Computed values

LDA on r²SCAN+rVV10 geometries gives a free-standing (011) film of 8 cation layers cut from polar orthorhombic (Pca21) ZrO2 (polar axis c, with 3 × (O replaced by 2 F) on each face per 38 Å² cell) (remark: not checked against measurements; includes the effect of the field from its faces' net charge) an area-normalized excess energy ΔE/2A (average of both faces, relative to the crystal and free HF and H$_{2}$O at 0 K) of -0.900 J/m² and an E − E$_{ref}$ (ref.: bulk monoclinic P21/c with isolated HF and H$_{2}$O at 0 K) of -225.4 meV per cation.